DD-RSH-CAM predicts that Ga_Nb in ζ-Nb2O5 has a classical energy barrier to non-radiative electron capture by the defect in charge state -1 of 0.07 eV.